Simulation summary

| Formula | Space group | System | Theory | Surface energy per unit area [J/m²] |
|---|---|---|---|---|
| Y2Ni2Se | R-3m | (11-20) surface, 7.8 Å film | PBEsol | 1.41 |